Simulation summary

## forsterite (magnesium orthosilicate), at p = 5 GPa
r2SCAN meta-GGA results
hole effective mass m_h* harmonically averaged over directions: 2.077 mₑ

## N2OI (R-3m)
rev-vdW-DF2 results
cell length a: 3.105 angstrom
length of lattice vector c: 44.66 angstrom
theoretical density: 4.566 g cm⁻³
average nearest-neighbor distance ⟨d_NN⟩: 2.018 angstrom

## Cd2SeTe (P3m1), +1.6% biaxial strain parallel to (0001), zero out-of-plane strain
PBE+D3 results
energy difference ΔE with respect to the unstrained lattice: 4.722 meV per atom
mean in-plane stress (negative in compression): 1.425 GPa

## Ti2InC MAX phase, uniaxially strained by +2.25% along [11-20], zero transverse strain
DFT (PBEsol) results
average nearest-neighbor distance ⟨d_NN⟩: 2.333 angstrom
shortest bond length from Ti to its first coordination sphere: 2.106 angstrom
longest Ti bond length in the first coordination shell: 2.129 angstrom